Computed values

tungsten molybdenum sulfide (W2MoS6) in Cm, monoclinic, atomically thin sheet, 3 monolayers by HSE06@PBE => theoretical band gap 1.66 eV